Simulation summary

amorphous In2O3, In atom (bonded to 6 O; to 5 O without the defect; 2.70 Å from the defect) at an O vacancy holding two H (charge 0; as two H on metals; the missing O was bonded to 4 In; nearest metals In at 1.8 Å, In at 2.4 Å, In at 2.5 Å, In at 3.1 Å and In at 3.7 Å); LAK on r2SCAN geometries (remark: such values missed their lab check, which had only other elements; a learned potential made the glass); C_Q(¹¹⁵In) -221 MHz
amorphous InGaZnO4 of low density (5.53 g/cm³), In atom (bonded to 6 O; 3.90 Å from the defect) at an O vacancy (charge +2; the missing O was bonded to 2 Ga and 3 Zn; nearest metals Zn at 2.1 Å, Ga at 2.2 Å, Zn at 2.4 Å, Zn at 2.4 Å and Ga at 2.8 Å); LAK on r2SCAN geometries (remark: such values missed their lab check, which had only other elements; a learned potential made the glass; includes a lasting rearrangement of the glass); C_Q(¹¹⁵In) -160 MHz
amorphous indium gallium zinc oxide with an atomic ratio of In:Ga:Zn = 2:1:1, In atom (bonded to 6 O at 2.03 to 2.40 Å), defect-free, quenched sample 4; r2SCAN with semicore states (remark: such values missed their lab check, which had only other elements; a learned potential made the glass); C_Q(¹¹⁵In) 325 MHz
amorphous indium gallium zinc oxide with an atomic ratio of In:Ga:Zn = 4:2:3, In atom (bonded to 5 O; 2.71 Å from the defect) at interstitial H (charge -1; as a hydroxyl; nearest metals In at 2.6 Å, In at 2.7 Å, In at 3.0 Å, Zn at 3.0 Å and In at 3.2 Å); HSE06 on r2SCAN geometries (remark: such values missed their lab check, which had only other elements; a learned potential made the glass; metals trap two of the electrons, and in HSE06 such forms are almost never as stable as charge +1); C_Q(¹¹⁵In) 277 MHz
amorphous In-Ga-Zn oxide (In:Ga:Zn = 3:1:2), In atom (bonded to 5 O; 2.84 Å from the defect) at an O vacancy holding one H (charge -1; as H on metal; the missing O was bonded to 2 In and 2 Zn; nearest metals In at 1.3 Å, In at 1.7 Å, In at 2.8 Å, Zn at 3.8 Å and Ga at 3.8 Å); LAK on r2SCAN geometries (remark: such values missed their lab check, which had only other elements; a learned potential made the glass; metals trap two of the electrons, and in HSE06 such forms are almost never as stable as charge +1); C_Q(¹¹⁵In) 431 MHz
amorphous In-Ga-Zn oxide (In:Ga:Zn = 4:1:1), In atom (bonded to 5 O; 2.59 Å from the defect) at interstitial H (charge -1; as a hydroxyl; nearest metals Ga at 2.4 Å, In at 2.6 Å, In at 2.7 Å, In at 2.8 Å and In at 3.2 Å); DFT (r2SCAN) (remark: such values missed their lab check, which had only other elements; a learned potential made the glass; metals trap two of the electrons, and in HSE06 such forms are almost never as stable as charge +1; includes a lasting rearrangement of the glass); C_Q(¹¹⁵In) 284 MHz; EFG tensor asymmetry 0.62
amorphous In-Ga-O with In:Ga = 2:1, In atom (bonded to 5 O; 3.19 Å from the defect) at interstitial H (charge +1; as a hydroxyl; nearest metals Ga at 2.4 Å, In at 2.7 Å, Ga at 2.8 Å, Ga at 3.0 Å and In at 3.2 Å); DFT (r2SCAN) (remark: such values missed their lab check, which had only other elements; a learned potential made the glass); C_Q(¹¹⁵In) -207 MHz; EFG tensor asymmetry 0.81
amorphous In-Zn-O with In:Zn = 5:1, In atom (neighbours O at 2.03, 2.09, 2.10, 2.13 and 2.32 Å; nearest metal In at 3.10 Å; 2.57 Å from the defect) at interstitial H (charge +1; as a hydroxyl; nearest metals In at 2.6 Å, In at 2.7 Å, In at 2.9 Å, In at 3.0 Å and In at 3.2 Å); DFT (r2SCAN) (remark: such values missed their lab check, which had only other elements; a learned potential made the glass); C_Q(¹¹⁵In) -302 MHz; EFG tensor asymmetry 0.38
amorphous In-Zn-O with In:Zn = 1:1, In atom (bonded to 5 O; 2.74 Å from the defect) at an O vacancy holding one H (charge +1; as H on metal; the missing O was bonded to 3 In and 1 Zn; nearest metals Zn at 2.0 Å, In at 2.2 Å, In at 2.2 Å, In at 2.7 Å and Zn at 3.3 Å); LAK on r2SCAN geometries (remark: such values missed their lab check, which had only other elements; a learned potential made the glass); C_Q(¹¹⁵In) -263 MHz
amorphous In-Ga-O with In:Ga = 1:1, In atom (bonded to 6 O at 2.08 to 2.33 Å), defect-free, quenched sample 4; DFT (r2SCAN) (remark: such values missed their lab check, which had only other elements; a learned potential made the glass); C_Q(¹¹⁵In) -166 MHz; EFG tensor asymmetry 0.76
amorphous In-Zn-O with In:Zn = 1:3, In atom (neighbours O at 2.06, 2.14, 2.22 and 2.28 Å; H at 1.77 Å; nearest metal Zn at 3.04 Å; 1.77 Å from the defect) at an O vacancy holding two H (charge 0; as two H on metals; the missing O was bonded to 3 In and 1 Zn; nearest metals In at 2.1 Å, Zn at 2.1 Å, In at 2.2 Å, In at 2.6 Å and Zn at 2.9 Å); LAK on r2SCAN geometries (remark: such values missed their lab check, which had only other elements; a learned potential made the glass); C_Q(¹¹⁵In) -282 MHz; EFG tensor asymmetry 0.67
amorphous In-Ga-O with In:Ga = 3:1, In atom (bonded to 5 O at 2.05 to 2.24 Å) (the lower in coupling of 2 such), defect-free, quenched sample 3; DFT (r2SCAN) (remark: such values missed their lab check, which had only other elements; a learned potential made the glass); C_Q(¹¹⁵In) 97 MHz; EFG tensor asymmetry 0.70
amorphous In-Ga-Zn oxide (In:Ga:Zn = 2:1:2), In atom (bonded to 6 O at 2.09 to 2.31 Å), defect-free, quenched sample 1; LAK on r2SCAN geometries (remark: such values missed their lab check, which had only other elements; a learned potential made the glass); C_Q(¹¹⁵In) 168 MHz
amorphous In-Ga oxide (In:Ga = 1:2), In atom (bonded to 5 O; 3.02 Å from the defect) at interstitial H (charge -1; as H on metal; nearest metals In at 1.8 Å, In at 2.0 Å, Ga at 2.8 Å, In at 3.0 Å and In at 3.6 Å); HSE06 on r2SCAN geometries (remark: such values missed their lab check, which had only other elements; a learned potential made the glass; usually not the lowest form at this charge; includes a lasting rearrangement of the glass); C_Q(¹¹⁵In) 168 MHz
amorphous indium gallium zinc oxide with an atomic ratio of In:Ga:Zn = 3:1:1, In atom (bonded to 5 O; 3.81 Å from the defect) at an O vacancy holding one H (charge +1; as H on metal; the missing O was bonded to 3 In and 1 Ga; nearest metals Ga at 2.0 Å, In at 2.3 Å, In at 2.4 Å, In at 2.5 Å and In at 2.9 Å); DFT (r2SCAN) (remark: such values missed their lab check, which had only other elements; a learned potential made the glass); C_Q(¹¹⁵In) 168 MHz; EFG tensor asymmetry 0.45
amorphous indium gallium zinc oxide with an atomic ratio of In:Ga:Zn = 2:2:1, In atom (bonded to 5 O at 2.05 to 2.25 Å), defect-free, quenched sample 1; DFT (r2SCAN) (remark: such values missed their lab check, which had only other elements; a learned potential made the glass); C_Q(¹¹⁵In) -222 MHz; EFG tensor asymmetry 0.82
amorphous indium gallium zinc oxide with an atomic ratio of In:Ga:Zn = 3:2:1, In atom (bonded to 5 O; 3.96 Å from the defect) at an O vacancy holding one H (charge -1; as H on metal; the missing O was bonded to 2 In, 1 Ga and 1 Zn; nearest metals Ga at 2.1 Å, In at 2.1 Å, Zn at 2.4 Å, In at 2.5 Å and In at 3.6 Å); HSE06 on r2SCAN geometries (remark: such values missed their lab check, which had only other elements; a learned potential made the glass; metals trap two of the electrons, and in HSE06 such forms are almost never as stable as charge +1; includes a lasting rearrangement of the glass); C_Q(¹¹⁵In) 254 MHz
amorphous In-Zn-O with In:Zn = 1:5, In atom (bonded to 6 O at 2.13 to 2.35 Å), defect-free, quenched sample 2; HSE06 on r2SCAN geometries (remark: such values missed their lab check, which had only other elements; a learned potential made the glass); C_Q(¹¹⁵In) -192 MHz
amorphous In-Ga-Zn oxide (In:Ga:Zn = 1:1:4), In atom (bonded to 4 O; 3.43 Å from the defect) at an O vacancy (charge 0; the missing O was bonded to 4 Zn; nearest metals Zn at 1.7 Å, Zn at 1.8 Å, Zn at 2.0 Å, Zn at 2.1 Å and Zn at 2.8 Å); HSE06 on r2SCAN geometries (remark: such values missed their lab check, which had only other elements; a learned potential made the glass); C_Q(¹¹⁵In) -183 MHz
amorphous indium gallium zinc oxide with an atomic ratio of In:Ga:Zn = 1:2:1, In atom (bonded to 5 O; 3.02 Å from the defect) at interstitial H (charge -1; as H on metal; nearest metals Ga at 1.7 Å, In at 2.1 Å, In at 2.4 Å, Zn at 2.8 Å and In at 3.0 Å); HSE06 on r2SCAN geometries (remark: such values missed their lab check, which had only other elements; a learned potential made the glass; usually not the lowest form at this charge; includes a lasting rearrangement of the glass); C_Q(¹¹⁵In) 293 MHz
amorphous indium gallium zinc oxide with an atomic ratio of In:Ga:Zn = 5:1:3, In atom (bonded to 5 O; 3.28 Å from the defect) at interstitial H (charge -1; as H on metal; nearest metals Zn at 1.7 Å, Zn at 1.8 Å, Zn at 1.9 Å, In at 3.3 Å and In at 3.3 Å); DFT (r2SCAN) (remark: such values missed their lab check, which had only other elements; a learned potential made the glass; usually not the lowest form at this charge); C_Q(¹¹⁵In) -274 MHz; EFG tensor asymmetry 0.74